Simulation summary

orthorhombic BeMg3SeTe3 (Pmm2, #25); PBEsol; Hill-averaged shear modulus GH: 16.16 GPa; modulus of elasticity (Hill average): 43.16 GPa; polycrystalline Poisson's ratio ν (Hill average): 0.335; polycrystalline P-wave velocity: 4.056 km s⁻¹; aggregate shear-wave velocity VS: 2.019 km s⁻¹
monoclinic Pb6SSe5 (C2/m, #12); HSE06; computed energy band gap: 0.7 eV
tetragonal Ag2Li4La (I4/mmm, #139), in the unit cell of LaPd4Ag2; PBEsol; density of states within about 0.2 eV of the Fermi energy: 0.599 states/eV per atom
hexagonal AlNi2Y (P6_3/mmc, #194); LAK; mean atomic volume: 17 A^3/atom
orthorhombic Sn3CuAu4 (Pmm2, #25); LDA (remark: doubtful: it relaxed to a cell whose proportions differ from the given one's by over 8%); formation energy per atom: 0.0 eV/atom
hexagonal InAg2Au3 (P-6m2, #187), applied [11-20]–[0001] shear of +2.25%; PBEsol; lowest zone-center optical phonon frequency (negative if imaginary): 30.98 cm^-1
tetragonal NiRhCaSi2 (I-4m2, #119), +1.2% axial strain in the [110] direction; HSEsol; density of states within about 0.2 eV of the Fermi energy: 0.426 states/eV per atom; E_strained − E_unstrained: 0.853 meV atom⁻¹; uniaxial stress (+ tensile, − compressive): 1.524 GPa
PbGeSi2O8 (Immm); TASK; computed energy band gap: 2.8 eV
Cd2Pb2SSe2Te (Amm2); HSE12s; computed energy band gap: 1.2 eV
N2O (Pnma), at 4 GPa; GW (G0W0 from PBEsol); computed minimum vertical band gap: 9.913 eV
hexagonal Al3Pt2Sc (P6/mmm, #191), in the unit cell of YPt2Al3; HSE06; computed energy band gap: 0.0 eV
tetragonal Al3Ni2Mn (P4/mmm, #123); HSE06; density of states within about 0.2 eV of the Fermi energy: 0.302 states/eV per atom; spin polarization near EF: -10.90 %; maximum local spin moment: 3.796 Bohr magnetons
AgBS2 (I-42d); PBEsol; static relative permittivity: 10
monoclinic Zn2Ca2SeTe3 (Cm, #8); LDA (remark: doubtful: it includes the strain energy of another functional's geometry); formation energy per atom: -0.9 eV/atom
Pt (Fm-3m), +1% uniaxial strain along [001]; WC; computed energy band gap: 0.0 eV; vs observed: unstrained Pt (Fm-3m): band gap 0 eV (a metal, no gap)
Hf2Zr4BC3 (C2); r2SCAN; mean atomic volume: 16 A^3/atom
trigonal PtSnS2Se2 (P-3m1, #164), biaxially strained by -1% in the (0001) plane; HISS; computed minimum vertical band gap: 2.345 eV
Ca4As2HI (R-3m); PBEsol; mean atomic volume: 26 A^3/atom
orthorhombic AlZn2SrSi (Imm2, #44); PBEsol; density of states within about 0.2 eV of the Fermi energy: 0.216 states/eV per atom; Hill-averaged shear modulus GH: 54.51 GPa; modulus of elasticity (Hill average): 129.2 GPa; direction-averaged ωp: 4.408 eV; ⟨ρλ⟩ (orientational average): 22.04 10⁻¹⁶ Ω m²; polycrystalline Poisson's ratio ν (Hill average): 0.185
LaZn2Ge2 (C2/m); MACE-MPA-0 (machine-learned potential) (remark: without LO-TO splitting); ω_max(Γ): 189 cm^-1
tetragonal Pb2SSe (I4_1/amd, #141); HSE06 (remark: without LO-TO splitting); ω_max(Γ): 175 cm^-1
orthorhombic Pt2Ir3Gd (Cmmm, #65); PBEsol+U; magnetic moment: 1.2 μB per atom
trigonal TiHfSe2Te2 (P3m1, #156), biaxially strained by -2% in the (0001) plane; r²SCAN+rVV10; out-of-plane strain normal to (0001): 1.237 %
tetragonal Ni4Cr (I4/m, #87); MEAM (force field); bulk modulus: 187 GPa
HgZn3Se2Te2 (P3m1); r2SCAN; mean atomic volume: 27 A^3/atom
orthorhombic In5P2As2Sb (Imm2, #44); LDA; formation energy per atom: -0.2 eV/atom
triclinic Zn2Cd4Se2Te3S (P1, #1), ε_biax = +2% in the (100) plane, all other strains zero; r2SCAN (remark: without LO-TO splitting); ω_max(Γ): 259 cm^-1
monoclinic CdN6 (C2, #5); r2SCAN (remark: without LO-TO splitting); ω_max(Γ): 2187 cm^-1
vacancy-ordered double perovskite PdCs2I6; AM05; computed energy band gap: 0.0 eV
rhombohedral ZrCaO3 (R-3, #148); rigid-ion Morse (force field); bulk modulus: 142 GPa; vs observed: ZrCaO3 (GdFeO3-type perovskite, Pnma): bulk modulus 154 GPa (isothermal, from high-pressure compression)
VMnIrNi (Pmmm); r²SCAN-L (remark: doubtful); density of states within about 0.2 eV of the Fermi energy: 0.926 states/eV per atom; mean magnitude of the group velocity on the Fermi surface: 2.933 10⁵ m/s; spin polarization near EF: -13.64 %; maximum local spin moment: 2.952 Bohr magnetons
orthorhombic MoTaAs2 (Imm2, #44); r2SCAN; density: 10.55 g cm⁻³; average nearest-neighbor distance ⟨dNN⟩: 2.579 Å; lattice parameter a: 3.376 Å; length of lattice vector b: 3.430 Å; lattice constant c: 11.60 Å; ⟨dNN⟩ (Mo site, 6-fold coordination): 2.574 Å